First-principles data

Ca4GdO(BO3)3 in Cm was studied in r2SCAN meta-GGA, where its isotropic Young's modulus equals 116 GPa, its elastic stiffness coefficient c12 equals 68.6 GPa, its elastic stiffness coefficient c13 equals 85.2 GPa, its elastic stiffness coefficient c33 equals 168 GPa and its elastic stiffness coefficient c66 equals 52.5 GPa.
Within DFT (PBE), tetragonal Ti2Na2As2O in I4/mmm is found to have a m_spin(Ti) of 0.34 μB.
Within vdW-DF3-opt2, V2AlC MAX phase in P63/mmc (remark: without LO-TO splitting) is found to have a highest phonon wavenumber at q = 0 (without LO–TO splitting) of 707 cm-1.
monoclinic OsGe2 (osmium digermanide) in C2/m was studied in r2SCAN meta-GGA, where its atomic volume equals 16 Å3/atom.